DFT results

NbFe₂Co₈ (C2/m), under +5.4% shear between [010] and [100]
functional: BEEF-vdW
magnetization M: 1.31 μB/atom

CrRh₂Te₄ (C2/m), -3% (100) biaxial strain
functional: DFT-HSE06
magnetization M: 0.57 μB/atom